Computed values

| Compound | Case | Method | Remark | Result |
|---|---|---|---|---|
| Ge–Si oxidation by H₂SO₅(aq) in SiGe modeled as the GeH(SiH₃)₂-SiH₃ cluster | 3 further explicit waters, etchant at 1 mol/L, its parts already together, one-step oxidation | r2SCAN-D4/SMD//B3LYP-D4 | this method missed its lab check; the change with temperature is unreliable; ωB97M-V's barriers for Ge and SiGe are far above those from measured etch rates | lg(k/s⁻¹) per bond from Eyring theory at 80 °C and c(preassociated etchant) = 1 mol/L 0.4; lg(k/s⁻¹) per bond from Eyring theory at 130 °C and c(preassociated etchant) = 1 mol/L 0.9 |
| the aqueous cleavage of the Mo-O bond of MoO2(OH)-OMoO2OH (a cluster model of MoO3) by water | no further explicit waters, etchant at 1 mol/L, hydrolysis | LC-ωPBE-D3(BJ)/SMD//B3LYP-D4 | this method missed its lab check; the change with temperature is unreliable; the metal has fewer neighbors than in many solids, so may react far more easily than its film; the metal may hold too few waters; ωB97M-V's barriers on metals are below measured ones; forms with a further bridge, which can be much lower, were left out | log10 of the reaction rate per bond in 1/s from the Eyring equation for pure water at 80 °C 6.8; log10 of the reaction rate per bond in 1/s from the Eyring equation for pure water at 160 °C 7.1 |
| the aqueous cleavage of the Si-N bond of SiH(OH)2-NHSiH3 (a cluster model of silicon nitride) by F⁻ with NH4⁺ | 3 further explicit waters, etchant at 1 mol/L, its parts already together, associative path | LC-ωPBE-D3(BJ)/SMD//B3LYP-D4 | this method missed its lab check; the change with temperature is unreliable; ωB97M-V's Si-N barriers are far below those from measured etch rates | lg(k/s⁻¹) per bond from Eyring theory at 80 °C and c(preassociated etchant) = 1 mol/L 2.5 |
| the aqueous cleavage of the Ta-O bond of TaO(OH)2-OTaO(OH)2 (a cluster model of Ta2O5) by H3PO4 | 6 further explicit waters, etchant at 1 mol/L, a path on which the metal first binds the new group | ωB97M-V/C-PCM//B3LYP-D4 | this method missed its lab check; the change with temperature is unreliable; the metal has fewer neighbors than in many solids, so may react far more easily than its film; the metal may hold too few waters; ωB97M-V's barriers on metals are below measured ones; forms with a further bridge, which can be much lower, were left out | log10(k_Eyring/s⁻¹) per bond at 80 °C with 1 mol/L etchant 1.0; log10(k_Eyring/s⁻¹) per bond at 160 °C with 1 mol/L etchant 3.2 |
| the aqueous cleavage of the W-O bond of WO2(OH)-OWO2OH (a cluster model of WO3) by H3PO4 | 4 further explicit waters, etchant at 1 mol/L, a path on which the metal first binds the new group | r2SCAN-D4/SMD//B3LYP-D4 | this method missed its lab check; the change with temperature is unreliable; B3LYP-D4 and ωB97M-V disagree, so the saddle may be misplaced; the metal has fewer neighbors than in many solids, so may react far more easily than its film; the metal may hold too few waters; ωB97M-V's barriers on metals are below measured ones; forms with a further bridge, which can be much lower, were left out | log10(k_Eyring/s⁻¹) per bond at 80 °C with 1 mol/L etchant 5.8; log10(k_Eyring/s⁻¹) per bond at 160 °C with 1 mol/L etchant 7.0 |
| aqueous Si–Si bond cleavage in SiF₃-SiH₃ (a cluster model of silicon) by H2O with the assistance of NH₃ | 3 further explicit waters, etchant at 1 mol/L, associative path | r2SCAN-D4/SMD//B3LYP-D4 | this method missed its lab check; the change with temperature is unreliable | log10(k_Eyring/s⁻¹) per bond at 80 °C with 1 mol/L etchant 2.3 |
| F⁻-induced Si–O bond scission in Si(CH₃)(OH)₂–OSiH₃ (low-k SiCOH cluster model) in aqueous solution | 1 further explicit water, etchant at 1 mol/L, associative path | ωB97M-V/C-PCM//B3LYP-D4 | this method missed its lab check; the change with temperature is unreliable; with so few waters the barrier may be far off | log10(k_Eyring/s⁻¹) per bond at 80 °C with 1 mol/L etchant 6.6 |
| the aqueous cleavage of the Hf-O bond of Hf(OH)F2-OHf(OH)3 (a cluster model of HfO2) by acid hydrolysis with H3O⁺ | 3 further explicit waters, etchant at 1 mol/L, hydrolysis | ωB97M-V/C-PCM//B3LYP-D4 | this method missed its lab check; the change with temperature is unreliable; the metal has fewer neighbors than in many solids, so may react far more easily than its film; the metal may hold too few waters; ωB97M-V's barriers on metals are below measured ones; forms with a further bridge, which can be much lower, were left out | log10(k_Eyring/s⁻¹) per bond at 80 °C with 1 mol/L etchant 1.9; log10(k_Eyring/s⁻¹) per bond at 160 °C with 1 mol/L etchant 3.8 |
| aqueous cleavage of the Ge-Ge bond of GeH3-GeH3 (a cluster model of germanium) by HF2⁻ with NH4⁺ | 3 further explicit waters, etchant at 1 mol/L, its parts already together, direct path with no adduct | ωB97M-V/C-PCM//B3LYP-D4 | this method missed its lab check; the change with temperature is unreliable; ωB97M-V's barriers for Ge and SiGe are far above those from measured etch rates | lg(k/s⁻¹) per bond from Eyring theory at 80 °C and c(preassociated etchant) = 1 mol/L -11.3 |
| edge-site SiH(OH)-Si bond of a Si10 cluster model of H-terminated Si(100), oxidized in water by a H₂O₂ + NH₃ mixture | 3 further explicit waters, etchant at 1 mol/L, its parts already together, multistep oxidation | ωB97M-V/C-PCM//B3LYP-D4 | this method missed its lab check; the change with temperature is unreliable | lg(k/s⁻¹) per bond from Eyring theory at 80 °C and c(preassociated etchant) = 1 mol/L 2.8 |
| Ge–H bond of the SiGe model cluster GeH₂(SiH₃)–H oxidized by aqueous H₂O₂ in the presence of F⁻ | 3 further explicit waters, etchant at 1 mol/L, its parts already together, one-step oxidation | r2SCAN-D4/SMD//B3LYP-D4 | this method missed its lab check; the change with temperature is unreliable; B3LYP-D4 and ωB97M-V disagree, so the saddle may be misplaced; ωB97M-V's barriers for Ge and SiGe are far above those from measured etch rates | lg(k/s⁻¹) per bond from Eyring theory at 80 °C and c(preassociated etchant) = 1 mol/L -2.1 |
| F⁻ attack on a Si(OSiH₃)(OH)₂-OSiH₃ cluster representing SiO₂ with Si–O bond rupture in aqueous medium | 6 further explicit waters, etchant at 1 mol/L, associative path | ωB97M-V/C-PCM//B3LYP-D4 | this method missed its lab check; the change with temperature is unreliable | log10(k_Eyring/s⁻¹) per bond at 80 °C with 1 mol/L etchant 3.2 |
| aqueous cleavage of the Si-Si bond of Si(OH)₂-Si on an edge of a ten-atom silicon cage capped with H, as on a (100) face (a cluster model of silicon), by HF₂⁻ with NH₄⁺ | 3 further explicit waters, etchant at 1 mol/L, its parts already together, associative path | PBE0-D3(BJ)/SMD//B3LYP-D4 | this method missed its lab check; the change with temperature is unreliable | lg(k/s⁻¹) per bond from Eyring theory at 80 °C and c(preassociated etchant) = 1 mol/L 3.0 |
| the aqueous cleavage of the Si-N bond of Si(SiH3)2(NH2)-NHSiH3 (a cluster model of silicon-rich nitride) by HF with H3O⁺ | 3 further explicit waters, etchant at 1 mol/L, its parts already together, associative path | r2SCAN-D4/SMD//B3LYP-D4 | this method missed its lab check; the change with temperature is unreliable; probably overstates the barrier, as another protonated group would leave first; rough, as its top isn't a saddle; ωB97M-V's Si-N barriers are far below those from measured etch rates | lg(k/s⁻¹) per bond from Eyring theory at 80 °C and c(preassociated etchant) = 1 mol/L 10.0 |
| oxidation of the Si-Si bond in the SiGeSn cluster model Si(SiH₃)(SnH₃)(OH)-SiH₃ by aqueous H₂O₂ | 3 further explicit waters, etchant at 1 mol/L, multistep oxidation | r2SCAN-D4/SMD//B3LYP-D4 | this method missed its lab check; the change with temperature is unreliable | log10(k_Eyring/s⁻¹) per bond at 80 °C with 1 mol/L etchant 2.5 |
| the aqueous cleavage of the Si-O bond of Si(OH)2F-OSiH3 (a cluster model of SiO2) by water | no further explicit waters, etchant at 1 mol/L, associative path | r2SCAN-D4/SMD//B3LYP-D4 | this method missed its lab check; the change with temperature is unreliable | log10 of the reaction rate per bond in 1/s from the Eyring equation for pure water at 80 °C -5.3; log10 of the reaction rate per bond in 1/s from the Eyring equation for pure water at 160 °C -2.9 |
| aqueous cleavage of the Si-H bond of SiH-H on an edge of a ten-atom cage cut from silicon and capped with H, as on a (100) face (a cluster model of silicon) by F⁻ with NH4⁺ | 3 further explicit waters, etchant at 1 mol/L, its parts already together, direct path with no adduct | LC-ωPBE-D3(BJ)/SMD//B3LYP-D4 | this method missed its lab check; the change with temperature is unreliable; a lower path may exist | lg(k/s⁻¹) per bond from Eyring theory at 80 °C and c(preassociated etchant) = 1 mol/L -3.3 |
| the aqueous cleavage of the Si-H bond of Si(SiH3)3-H (a cluster model of silicon) by F⁻ | no further explicit waters, etchant at 1 mol/L, associative path | ωB97M-V/C-PCM//B3LYP-D4 | this method missed its lab check; the change with temperature is unreliable; rough, as its top isn't a saddle; with so few waters the barrier may be far off | log10(k_Eyring/s⁻¹) per bond at 80 °C with 1 mol/L etchant -1.5 |
| the aqueous cleavage of the Si-C bond of Si(OSiH3)(OH)2-CH3 (a cluster model of a low-k organosilicate) by two HF | 3 further explicit waters, etchant at 1 mol/L, its parts already together, associative path | ωB97M-V/C-PCM//B3LYP-D4 | this method missed its lab check; the change with temperature is unreliable | lg(k/s⁻¹) per bond from Eyring theory at 80 °C and c(preassociated etchant) = 1 mol/L -15.6 |
| Ge–F bond cleavage in Ge(OH)₃-F by H₃PO₄ in aqueous solution | 3 further explicit waters, etchant at 1 mol/L, associative path | ωB97M-V/C-PCM//B3LYP-D4 | this method missed its lab check; the change with temperature is unreliable | log10(k_Eyring/s⁻¹) per bond at 80 °C with 1 mol/L etchant 4.3 |
| H₃PO₄-assisted hydrolysis of the Si–O bond in Si(OH)₃-OZr(OH)₃ (zirconium silicate cluster model) in aqueous solution | 3 further explicit waters, etchant at 1 mol/L, associative path | PBE0-D3(BJ)/SMD//B3LYP-D4 | this method missed its lab check; the change with temperature is unreliable; the metal has fewer neighbors than in many solids, so may react far more easily than its film; the metal may hold too few waters; forms with a further bridge, which can be much lower, were left out | log10(k_Eyring/s⁻¹) per bond at 80 °C with 1 mol/L etchant 0.6; log10(k_Eyring/s⁻¹) per bond at 160 °C with 1 mol/L etchant 2.8 |
| GeH₂(SiH₃)-H + H₂O₂ + NH₃ in water, oxidation at the Ge-H bond (cluster model of SiGe) | 3 further explicit waters, etchant at 1 mol/L, its parts already together, one-step oxidation | LC-ωPBE-D3(BJ)/SMD//B3LYP-D4 | this method missed its lab check; the change with temperature is unreliable; B3LYP-D4 and ωB97M-V disagree, so the saddle may be misplaced; ωB97M-V's barriers for Ge and SiGe are far above those from measured etch rates | lg(k/s⁻¹) per bond from Eyring theory at 80 °C and c(preassociated etchant) = 1 mol/L -15.3 |
| Si–H bond-breaking reaction of silicon with HF in aqueous media (cluster model: SiH(SiH₃)(OH)–H) | 3 further explicit waters, etchant at 1 mol/L, associative path | ωB97M-V/C-PCM//B3LYP-D4 | this method missed its lab check; the change with temperature is unreliable | log10(k_Eyring/s⁻¹) per bond at 80 °C with 1 mol/L etchant 1.3 |
| reaction Si(OH)₃-SiH₂PH₂ + HF₂⁻ in water that cleaves the Si-Si bond (cluster model of P-doped silicon) | 3 further explicit waters, etchant at 1 mol/L, associative path | DLPNO-CCSD(T)/CBS//B3LYP-D4 plus ωB97M-V/SMD solvation | this method missed its lab check; the change with temperature is unreliable | log10(k_Eyring/s⁻¹) per bond at 80 °C with 1 mol/L etchant 2.3 |
| Si(GeH₃)₃-H + H₂O₂ + NH₃ in water, oxidation at the Si-H bond (cluster model of SiGe) | 3 further explicit waters, etchant at 1 mol/L, its parts already together, multistep oxidation | LC-ωPBE-D3(BJ)/SMD//B3LYP-D4 | this method missed its lab check; the change with temperature is unreliable | lg(k/s⁻¹) per bond from Eyring theory at 80 °C and c(preassociated etchant) = 1 mol/L -10.1 |
| aqueous oxidation of the Si-Ge bond of SiH2-Ge on an edge of a ten-atom cage cut from silicon and capped with H, as on a (100) face, with Si elsewhere (a cluster model of SiGe) by peracetic acid | 3 further explicit waters, etchant at 1 mol/L, one-step oxidation | r2SCAN-D4/SMD//B3LYP-D4 | this method missed its lab check; the change with temperature is unreliable; a structure keeps a stray imaginary mode; ωB97M-V's barriers for Ge and SiGe are far above those from measured etch rates | log10(k_Eyring/s⁻¹) per bond at 80 °C with 1 mol/L etchant 0.5 |
| Si–Ge bond oxidation by aqueous H₂O₂/NH₃ in the Si(OH)₃-GeH₃ cluster model of SiGe | 3 further explicit waters, etchant at 1 mol/L, its parts already together, multistep oxidation | ωB97M-V/C-PCM//B3LYP-D4 | this method missed its lab check; the change with temperature is unreliable; ωB97M-V's barriers for Ge and SiGe are far above those from measured etch rates | lg(k/s⁻¹) per bond from Eyring theory at 80 °C and c(preassociated etchant) = 1 mol/L 2.6 |
| cleavage of the Si–N bond of the silicon nitride cluster model SiF₃-N(SiH₃)₂ by HF in aqueous solution | 6 further explicit waters, etchant at 1 mol/L, associative path | PBE0-D3(BJ)/SMD//B3LYP-D4 | this method missed its lab check; the change with temperature is unreliable; ωB97M-V's Si-N barriers are far below those from measured etch rates | log10(k_Eyring/s⁻¹) per bond at 80 °C with 1 mol/L etchant 6.4 |
| HF₂⁻-induced splitting of SiF₃-Ge(GeH₃)₃ (SiGe model cluster) at its Si–Ge bond under aqueous conditions | 3 further explicit waters, etchant at 1 mol/L, associative path | r2SCAN-D4/SMD//B3LYP-D4 | this method missed its lab check; the change with temperature is unreliable; rough, as its top isn't a saddle; ωB97M-V's barriers for Ge and SiGe are far above those from measured etch rates | log10(k_Eyring/s⁻¹) per bond at 80 °C with 1 mol/L etchant 6.9 |
| hydrolysis of SiF₃–OSi(OSiH₃)₃ (a cluster mimicking SiO₂) at the Si–O bond promoted by H₃PO₄(aq) | 3 further explicit waters, etchant at 1 mol/L, associative path | LC-ωPBE-D3(BJ)/SMD//B3LYP-D4 | this method missed its lab check; the change with temperature is unreliable | log10(k_Eyring/s⁻¹) per bond at 80 °C with 1 mol/L etchant 6.6; log10(k_Eyring/s⁻¹) per bond at 160 °C with 1 mol/L etchant 5.7 |
| aqueous cleavage of the Sn-O bond of Sn(OH)₃-OZn(OH)(H₂O)₂ (a cluster model of an oxide of In, Ga, Zn or Sn, such as IGZO or ITO) by HF | 3 further explicit waters, etchant at 1 mol/L, a path on which the metal first binds the new group | PBE0-D3(BJ)/SMD//B3LYP-D4 | this method missed its lab check; the change with temperature is unreliable; the metal has fewer neighbors than in many solids, so may react far more easily than its film; the metal may hold too few waters; ωB97M-V's barriers on metals are below measured ones; forms with a further bridge, which can be much lower, were left out | log10(k_Eyring/s⁻¹) per bond at 80 °C with 1 mol/L etchant 4.2 |
| hydrolytic cleavage of the Ge–O bond in aqueous Ge(OH)₃-OH | 3 further explicit waters, in pure water, associative path | PBE0-D3(BJ)/SMD//B3LYP-D4 | this method missed its lab check; the change with temperature is unreliable | log10 of the reaction rate per bond in 1/s from the Eyring equation for pure water at 80 °C 2.8; log10 of the reaction rate per bond in 1/s from the Eyring equation for pure water at 160 °C 2.9 |